DFT results

1. ZrRh2Pt8 (space group C2/m): r²SCAN E_f -0.40 eV atom⁻¹
2. Mg4AuZn (space group I422): r²SCAN principal EFG component V_zz at the Mg site 1.29 ×10²¹ V/m², asymmetry parameter η of the Mg EFG tensor 0.87, Mg quadrupolar coupling constant C_Q (absolute value) 6.23 MHz, highest Mg NQR frequency 1.68 MHz, principal EFG component V_zz at the Zn site -4.10 ×10²¹ V/m², asymmetry parameter η of the Zn EFG tensor 0.00
3. Sc₂PdGa₉ (space group #123): r²SCAN stiffness coefficient c11 137 GPa, stiffness coefficient c12 57.4 GPa, stiffness coefficient c13 64.9 GPa, stiffness coefficient c33 133 GPa, stiffness coefficient c44 33.8 GPa, stiffness coefficient c66 26.2 GPa
4. SrThAs₂ (space group #166): r2SCAN with spin–orbit coupling spin-orbit-induced spin splitting in the valence band 0.00 meV, linear-in-k valence-band spin-splitting parameter 0.00 eV Å, spin splitting Δ_CB 0.00 meV, conduction-band spin-splitting coefficient α 0.00 eV Å
5. CrMnRhSi (space group F-43m): r²SCAN optical reflectivity R at 450 nm 46 %, optical reflectivity R at 550 nm 47 %, optical reflectivity R at 633 nm 46 %, optical reflectivity R at 650 nm 46 %
6. RbKAgBr₃ (space group #11): r2SCAN+rVV10 ΔE_hull 38 meV/atom, cohesive energy E_c 3.00 eV atom⁻¹, density 3.75 g/cm3
7. Sc₆Rh₅In (space group #71): r²SCAN unscreened Drude plasma frequency ħω_p 3.78 eV, minimum unscreened plasma energy over polarizations 3.39 eV, ħω of the lowest plasmon 12.55 eV, −ε_1/ε_2 at 633 nm 0.44, solar absorptance at zero transmittance 40 %, visible transmittance T_vis at a film thickness of 10 nm 51 %
8. Tl₂MoF₆ (space group #164): r2SCAN+U shifted to the HSE06 gap calculated optical absorption onset relative to E_g 1.89 eV, E_onset (direct absorption, α = 10/μm) 5.75 eV, direct absorption coefficient at 589 nm 0.00 per μm, η_max of an ideal 0.5 μm thick solar cell (direct transitions only) 1.3 %
9. CsFeSbF₆ (space group #1): r2SCAN+U shifted to the HSE06 gap n_∞ 1.57, high-frequency relative permittivity 2.46, real part of the complex refractive index at 589 nm 1.59, Δn(λ → ∞) 0.062, birefringence Δn at 589 nm 0.068, Abbe's number 38
10. Y₃Au₇Sn₃ (space group #176): r²SCAN plasma frequency 3.67 eV, v_F,rms 5.31 ×10⁵ m/s, ρλ 21.3 ×10⁻¹⁶ Ω m², lowest Drude plasma frequency 3.46 eV, max. plasma freq. 3.77 eV, resistivity × MFP along the best axis 20.2 ×10⁻¹⁶ Ω m²
11. La₈As₅S₃ (space group #166): r2SCAN+rVV10 (remark: metallic, and in good metals electrons carry most of the heat) bulk-to-shear modulus ratio 1.70, longitudinal wave velocity 4.82 km s⁻¹, transverse wave speed c_T 2.77 km s⁻¹, Debye sound velocity v_D 3.07 km s⁻¹, Debye characteristic temperature 302 K, minimal lattice thermal conductivity (k_min) 0.63 W m⁻¹ K⁻¹
12. CsNa₃TiO₄ (space group #2): r²SCAN stiffness coefficient c24 5.8 GPa, stiffness coefficient c25 1.2 GPa, stiffness coefficient c26 3.6 GPa, stiffness coefficient c34 5.4 GPa, stiffness coefficient c35 1.0 GPa, stiffness coefficient c36 1.7 GPa
13. Pd9Au2Bi4 (space group P-3m1): r²SCAN hyperbolic window width 0.00 eV, interband ε_2 averaged over 800–2500 nm 35
14. Sc₆UO₁₂ (space group #148): HSE calculated direct gap E_g^dir 3.98 eV, calculated E_g (with SOC) 3.63 eV, calculated minimum vertical band gap in the presence of SOC 3.69 eV
15. La6As4P (space group Cmcm): r2SCAN+rVV10 density of states at the Fermi level 0.41 per eV per atom
16. KIn₂PuI₆ (space group #146): r2SCAN+rVV10 magnetic moment at the Pu site 4.93 Bohr magnetons
17. Co4AlS8 (space group F-43m): r²SCAN log-log slope of magnetic moment versus volume 0.13, bulk modulus −V(∂P/∂V) 85.8 GPa
18. MnHf₄(PO₄)₆ (space group #148): r2SCAN+U modulus of rigidity (G) 50.0 GPa, modulus of elasticity 129 GPa, Poisson coefficient 0.29, density 4.52 g/cm3, bulk modulus −V(∂P/∂V) 100 GPa, universal elastic anisotropy index 0.30
19. EuCu₃Fe₄O₁₂ (space group #204): r2SCAN+U magnetic moment per atom 0.00 μB per atom
20. Sr₃Pd₃Cu (space group #12): r²SCAN V/N 24.7 Å³ per atom
21. IrGa₂Sn (space group #63): r²SCAN unscreened Drude plasma frequency ħω_p 4.36 eV, minimum unscreened plasma energy over polarizations 3.83 eV, ħω of the lowest plasmon 16.54 eV, solar absorptance at zero transmittance 42 %, visible transmittance T_vis at a film thickness of 10 nm 18 %, hyperbolic window width 0.00 eV
22. C4H4O2 (space group P21): r²SCAN r2SCAN gap without SOC 3.89 eV
23. HgHI (space group #5): HSE calculated direct gap E_g^dir 2.78 eV, calculated E_g (with SOC) 2.52 eV, calculated minimum vertical band gap in the presence of SOC 2.52 eV
24. Sc₂Cr₂C₃ (space group #12): r²SCAN density of states at the Fermi level 0.38 per eV per atom